* Co3Si5P [#164]: DFT (r2SCAN) mass that the first step takes up as Cu 170.3 %
* yttrium hafnium nitride (Y4HfN5) [#87]: DFT (r2SCAN) mass that the first step takes up as Cu 7.0 %